DD-PBE0 run on interstitial molecular O2 in amorphous InGaZnO4 quenched at 270 K/ps, site adjoining a void, optimized at q = 0 to O2 of spin multiplicity 3, one O with a 2.57 Å bond to In, the other with no M–O bond (remark: a learned potential made the glass; not checked against measurements, and a related check on crystals missed; one site in one model) finished: effective electron–electron correlation energy U = 0.52 eV